crystal  symmetry  functional  result
EuInI3  Cmcm  r²SCAN+rVV10  quadrupole coupling size (In) 57.1 MHz; highest NQR line (In) 9.47 MHz
SrLa5Sn3  P63/mcm  DFT (r2SCAN)  magnetisation 0.14 T; spin polarisation at Fermi level -21 %